| crystal | space group | system | theory | remark | result |
|---|---|---|---|---|---|
| bare W(110) slab | - | reaction AlMe3 → C3H8Al* + H* (by C-H scission; AlMe3 = trimethylaluminium) at a full inhibitor layer of acetic acid (bound by AcOH → C2H3O2* + ½ H2; 7.4 per nm²), 1.48 nm² cell, gas at 10 Pa | transition-state theory on rev-vdW-DF2//r2SCAN+rVV10 | not checked against measurements; assumes that the H is carried off; the inhibitors move aside, over an unknown barrier; with estimated vibrations | log10 of the net rate per site in s⁻¹ at 150 °C, ignoring competing reactions -33.3; log10 of the net rate per site in s⁻¹ at 250 °C, ignoring competing reactions -27.3; log10 of the net rate per site in s⁻¹ at 350 °C, ignoring competing reactions -23.2 |
| Cu | Fm-3m | He migration by the interstitial mechanism, path: the lowest for long-range travel | RPBE | the same calculation in PBEsol missed its lab check | activation volume for migration (positive when the barrier increases with pressure) -0.2 Å^3; minimum ∂Em/∂ε_biax over orientations, (111) plane, tensile strain positive -28 meV/%; dE_m/dε for in-plane biaxial strain, (111) plane (ε > 0 in tension, max. over orientations) 12 meV/%; strain sensitivity of the diffusion (migration) barrier, ∂Em/∂ε, uniaxial stress along [100], tension positive 0 meV/% |
| oxygen vacancy, low-density amorphous InGaZnO4, 5.24 g/cc | - | 168-atom sample no. 7, Fermi level at the conduction band minimum, against ½O2 | DFT (r2SCAN) | a learned potential made the glass; not checked against measurements | minimum formation energy among the sites for charge +2 2.20 eV; minimum formation energy among the sites for charge 0 2.40 eV |
| Mo(110) (clean surface) | - | C atom (bonded to H and 2 C, and to Mo of the surface; C-C 1.43 to 1.45 Å, C-surface Mo 2.55 Å; one of 3 alike) of intact adsorbed benzene, coverage 0.89 per nm² | RPBE ΔSCF on r2SCAN+rVV10 geometries | its lab check passed, but had no case like this | EB(C 1s) (EF = 0, calibrated to one experimental line) 284.53 eV |
| silica | P3121 | mode I cleavage on (0001), α-quartz structure, cut between atomic planes 0.54 Å apart, with O outermost on both sides | DFT (r2SCAN) | - | normal traction Tn at rigid opening δ = 0.15 Å 33.2 GPa; normal traction Tn at rigid opening δ = 0.3 Å 50.4 GPa; normal traction Tn at rigid opening δ = 0.45 Å 56.6 GPa; normal traction Tn at rigid opening δ = 0.5 Å 56.9 GPa; normal traction Tn at rigid opening δ = 0.6 Å 55.9 GPa; normal traction Tn at rigid opening δ = 0.8 Å 49.4 GPa |
| (O2)_i in amorphous In–Ga–Zn–O (In:Ga:Zn = 3:2:1) | - | charge -1, as a superoxide ion, with O bonded to In at 2.25 Å, In at 2.59 Å, and O bonded to Ga at 2.04 Å, In at 2.47 Å | DFT (r2SCAN) | a learned potential made the glass | bond distance R_O–O 1.312 Å; highest defect-mode frequency in the harmonic, fixed-host approximation 1203 cm⁻¹; average net Bader charge on that O -0.40 e |
| indium arsenide | F-43m | B substituting for In at the (111) coherent twin boundary, a rotation twin, charge 0 | DFT (r2SCAN) | not checked against measurements | segregation energy at the site closest to the fault plane (negative = bound) 0.049 eV; segregation energy at the lowest-energy site near the fault (negative = bound) -0.017 eV; Δγ per 1% of sites (dilute random solution estimate) 0.1 mJ/m² |
| parallel bilayer of SnS2 on ZrS2 in AbC CaB stacking | - | sites lettered from the bottom, anions in capitals, strained to a common lattice | rev-vdW-DF2 | not checked against measurements | ΔV (top vacuum − bottom vacuum) 127.1 mV |
| amorphous In-Ga-Zn oxide (In:Ga:Zn = 3:1:1) | - | O atom (bonded to 4 In; 2.82 Å from the defect) at an O vacancy (charge 0; the missing O was bonded to 3 In; nearest metals In at 1.9 Å, In at 1.9 Å, In at 2.0 Å, Ga at 3.5 Å and In at 3.8 Å) | DFT (r2SCAN) | such values missed their lab check; a learned potential made the glass | ¹⁷O C_Q -3.18 MHz; asymmetry parameter of the nuclear quadrupole interaction 0.88 |
| gas-phase reaction Ti(C5Me5)H(OMe)2 → Ti(C5Me5)(OMe) + MeOH | - | - | PBE0-D3(BJ) | - | imaginary frequency of the transition state (absolute value) 1165 cm⁻¹; dTS(Ti-H), breaking bond 1.866 Å; dTS(Ti-O), breaking bond 1.970 Å; internuclear distance of the partially formed O-H bond in the activated complex 1.181 Å |
| an extra Mg atom in hydrogenated amorphous silicon carbide (SiC:H) with 42% H | - | charge 0, mean over cells | DFT (r2SCAN) | not checked against measurements; the glass is a bond-switching model | barrier to diffuse 10 Å from its lowest-energy site 2.45 eV |
| 3C-silicon carbide | - | Si vacancy, 3C polytype, charge +1, spin 1/2, about C2v symmetry, nucleus: C with 4 Si at 1.89 to 1.90 Å, 5.43 Å from the atom with the most spin, mean of 4 alike | r2SCAN on HSE06 geometries | a lower, rearranged state exists; the state is in doubt; may be spin-contaminated; in a test radical the isotropic part was over 25% off the all-electron value | ¹³C Fermi contact term a -11.8 MHz; dipolar part of the ¹³C hyperfine interaction, (A∥ − A_iso)/2 -2.05 MHz |
| Ca2Ir2Si | C2/c | r2SCAN structure, axes b < c < a | LAK + Boltzmann transport with a constant mean free path | the same calculation in r2SCAN missed its lab check; so anisotropic that a polycrystal's value can lie far from the mean | ordinary Hall coefficient R0 in the weak-field limit at 295 K, averaged over directions (negative for electron-like carriers) 0.154 ×10⁻¹⁰ m³/C |
| amorphous 2:2:1 indium-gallium-zinc oxide | - | O atom (bonded to 2 In, 1 Ga and 1 Zn at 1.92 to 2.27 Å), defect-free, quenched sample 7 | LAK on r2SCAN geometries | such values missed their lab check; a learned potential made the glass | ¹⁷O C_Q 1.88 MHz |
| trinickel silicide | Pm-3m | B at an interstitial site, under 1 bar each of B2H6 and H2, if no compound forms | PBEsol on rescaled r2SCAN geometries | not checked against measurements; beyond the dilute limit, so only a formal value | log10 of the boron solubility (atoms per host atom) at 400 °C -0.9; log10 of the boron solubility (atoms per host atom) at 800 °C 1.1 |
| (110) surface of silicon with every outermost atom terminated by a single fluorine atom | - | etch step (*Si)(*SiF)SiF2 + HF(g) → (*Si)SiF3 + *SiHF (HF breaking the Si-Si chain bond; once the site has reacted with 1 F2), 1.25 nm² cell | rev-vdW-DF2//r2SCAN+rVV10 | not checked against measurements | pre-reaction adsorption energy (negative = favorable) -0.24 eV; energy change on forming the product from the separated reactants -0.87 eV |
| Pca2_1 Hf0.5Zr0.5O2 (011) slab in vacuum (8 cation layers) | - | polar axis c, Hf and Zr in alternate planes, with 1 × (O replaced by 2 Cl) on each face per 37 Å² cell, faces named by its polarization as cut | r2SCAN+rVV10 | not checked against measurements; the film left that phase as it relaxed, and what it became depends on the search | effective coordination number in cation layer 7, counted from the positively polarized surface 6.7; effective coordination number in cation layer 8, counted from the positively polarized surface 5.8 |
| Al(N(CH3)2)Cp adsorbed on Al/Rh-terminated RhAl(110) | - | - | optB88-vdW//rev-vdW-DF2 | the same calculation in rev-vdW-DF2 missed its lab check | formation energy taking Al(s), CH4(g), NH3(g) and H2(g) as the reference states 4.74 eV |
| gaseous NiCl2(C2H4)⁻ | - | anion of: dichloro(ethylene)nickel | ωB97M-V//ωB97X-D3(BJ) | - | spin multiplicity of the lowest electronic state 2 |
| Lu-doped polar orthorhombic HfO2 (Pca2₁) with Lu on 12.5% of cation sites and charge-compensating vacancies on 3.12% of O sites | - | stress-free, one quasi-random Hf28Lu4O62 cell, uniform polarization reversal with oxygen crossing the cation planes, through Pbcm | r2SCAN+rVV10 | not checked against measurements | polarisation switching barrier 203.8 meV per formula unit; energy of the switched state relative to the initial state, with the dopant sites unchanged 15.3 meV per formula unit; Ps = ΔP/2 along the c axis 70.1 μC cm⁻² |
| hydroxylated m-ZrO2(-111) with 4.5 × 10¹⁴ bridging OH/cm² | - | reaction [C4H8O]H* + Ru(EtCp)2 → [C4H8O]Ru(EtCp)* + EtCpH (Ru(EtCp)2 = bis(ethylcyclopentadienyl)ruthenium) at a full inhibitor layer of butanal (bound by butanal + H* → C4H9O*; 3.0 per nm²), 1.33 nm² cell | r2SCAN+rVV10 | not checked against measurements; from a constrained structure, not a true saddle | TS energy relative to separated reactants 1.32 eV; activation barrier from the adsorbed state 2.05 eV |
| amorphous Si2N2O | - | reaction Si-N + NH3 → Si-NH2 + H-N of one molecule with one Si-N bond, at one 1.69 Å bond picked as typical, with the attacked Si bonded to 1 O and 3 N, and the leaving N to 3 Si at angles of 90° and 156° to the bond | rev-vdW-DF2 on r2SCAN+rVV10 geometries | the same calculation in r2SCAN+rVV10 missed its lab check on reaction energies; a learned potential made the glass; other bonds change too; the attacked bond doesn't fully break | product-state energy with the free molecule plus empty glass as the zero of energy (negative = more stable) 1.44 eV |
| bare Ru(0001) slab | - | reaction Ru(tmm)(CO)3 → C7H5O3Ru* + H* (by C-H scission; Ru(tmm)(CO)3 = tricarbonyl(trimethylenemethane)ruthenium) at a full inhibitor layer of butanal (bound by butanal → C4H7O* + ½ H2; 3.8 per nm²), less one molecule per cell,, 1.57 nm² cell, gas at 10 Pa | transition-state theory on rev-vdW-DF2//r2SCAN+rVV10 | not checked against measurements; an unconfirmed saddle; the inhibitors move aside, over an unknown barrier; with estimated vibrations | base-10 logarithm of the unimolecular rate constant from the adsorbed state in s⁻¹ at 250 °C 10.1 |
| hexagonal barium titanium selenide | - | r2SCAN structure | DFT (r2SCAN) | without dispersion, so weakly bound layers or chains may lie too far apart | Fermi velocity averaged over the Fermi surface 3.09 ×10⁵ m/s |